First-principles data

GaAl4As2Sb3 (I-4m2, No. 119); vdW-DF-cx; hole effective mass (harmonic mean over directions): 0.169 m₀
Ag2LuGaSe2Te2 (C2, No. 5); MS-PBEl; hole effective mass (harmonic mean over directions): 0.679 m₀
Pb2SnSTe2 (P-3m1, No. 164); EV93; hole effective mass (harmonic mean over directions): 0.117 m₀
Cd2Be2STe3 (P3m1, No. 156); vdW-DF3-opt1; hole effective mass (harmonic mean over directions): 0.264 m₀
LaTaN2O (Ima2, No. 46); optB86b-vdW; hole effective mass (harmonic mean over directions): 1.546 m₀
HfSnS2Se2 (P-3m1); r2SCAN+D3(BJ); hole effective mass (harmonic mean over directions): 0.288 m₀
ScCu2AlO4 (P-3m1, No. 164); rev-vdW-DF2 (remark: doubtful); hole effective mass (harmonic mean over directions): 1.156 m₀
LiCo2GaS4 (I-42m, No. 121); SCAN+rVV10 (remark: doubtful); hole effective mass (harmonic mean over directions): 2.558 m₀